Calculated properties

1. titanium gallium tin germanide Ti4Ga2Sn3Ge3 in Cm, monoclinic: MACE-MPA-0 (machine-learned potential) shear modulus (Hill average) 66.13 GPa, Young's modulus (Hill average) 165.0 GPa, highest zone-centre vibration of the computed cell 261.8 cm⁻¹, energy of mixing from Ti2GaGe3 and Ti2GaSn3 in the Amm2 structure 32.70 meV/atom, Poisson's ratio (Hill average) 0.248, longitudinal speed of sound in a polycrystal 5.288 km/s
2. NbIr2Cu in I4/mmm: PET-OMat-S (machine-learned potential) shear modulus (Hill average) 98.57 GPa, Young's modulus (Hill average) 260.9 GPa, elastic constant C11 330.6 GPa, elastic constant C12 180.3 GPa, elastic constant C13 214.1 GPa, elastic constant C33 339.8 GPa
3. Zn7S4Se3 in R3m, rhombohedral: PET-OMat-S (machine-learned potential) shear modulus (Hill average) 30.65 GPa, Young's modulus (Hill average) 79.04 GPa, elastic constant C11 105.7 GPa, elastic constant C12 45.93 GPa, elastic constant C13 33.88 GPa, elastic constant C33 123.8 GPa
4. intermetallic AuInSn2 in R3m, rhombohedral: PET-OMAD-S (machine-learned potential) (remark: doubtful: it relaxed to a cell whose proportions differ from the given one's by over 8%) shear modulus (Hill average) 6.72 GPa, Young's modulus (Hill average) 19.32 GPa, elastic constant C11 61.29 GPa, elastic constant C12 54.21 GPa, elastic constant C13 45.20 GPa, elastic constant C33 55.85 GPa
5. intermetallic Ru4CuAl5 in P4/mmm, tetragonal: PET-OMAD-S (machine-learned potential) shear modulus (Hill average) 94.78 GPa, Young's modulus (Hill average) 242.5 GPa, elastic constant C11 276.5 GPa, elastic constant C12 143.0 GPa, elastic constant C13 130.0 GPa, elastic constant C33 289.3 GPa
6. Pt2Co4Ni3IrAl10 in Cm, monoclinic: MACE-MPA-0 (machine-learned potential) shear modulus (Hill average) 64.67 GPa, Young's modulus (Hill average) 174.0 GPa, highest zone-centre vibration of the computed cell 365.8 cm⁻¹, Poisson's ratio (Hill average) 0.346, longitudinal speed of sound in a polycrystal 5.735 km/s, transverse speed of sound in a polycrystal 2.785 km/s
7. intermetallic FePb2 in I4/mcm, tetragonal: SevenNet-l3i5 (machine-learned potential) shear modulus (Hill average) 10.36 GPa, Young's modulus (Hill average) 29.76 GPa, elastic constant C11 95.51 GPa, elastic constant C12 62.74 GPa, elastic constant C13 67.19 GPa, elastic constant C33 114.1 GPa
8. magnesium cadmium mercury selenide Mg2CdHgSe4 in I-42m, tetragonal: DFT (PBEsol) shear modulus (Hill average) 14.67 GPa, Young's modulus (Hill average) 40.02 GPa, elastic constant C11 61.78 GPa, elastic constant C12 44.48 GPa